- β-Si3N4 (P63/m), As on Si's site, charge +1, no free-carrier scattering, 1e20 defects/cm³, averaged over directions: PBEsol (partly with r2SCAN force constants) + T-matrix and Boltzmann transport (remark: the same calculation in r2SCAN missed its lab check on dopants that give free carriers; the defect's scattering is probably a little low; this method makes the pure crystal's conductivity far too high) defect contribution to the thermal resistivity at 300 K 4.4 m K/kW